First-principles data

| Compound | Symmetry | Functional | Result |
|---|---|---|---|
| monoclinic NbLi2O3 | C2/m | DFT-r2SCAN | bulk modulus B 116 GPa |
| trigonal SnZnTeO6 | P-31c | r2SCAN with spin–orbit coupling | spin splitting of the valence band 0.00 meV; k-linear spin-splitting coefficient of the valence band 0.00 eV Å; spin-splitting energy ΔE (CB) 0.00 meV; conduction-band spin-splitting constant α 0.00 eV Å |